DFT results

[RPBE ΔSCF on r2SCAN+rVV10 geometries] clean (111) surface of copper, surface Cu atom (bonded to 9 Cu, and to O of the adsorbate; 0.1 Å above the adsorbate-free surface's top heavy atom) beside intact adsorbed acetic acid, adsorbed at a surface density of 1.14 × 10¹⁴ per cm²: Cu 2p3/2 binding energy (referenced to the Fermi level, calibrated to one measured line) = 932.46 eV, Cu 2p3/2 core-level shift with respect to the substrate line = -0.35 eV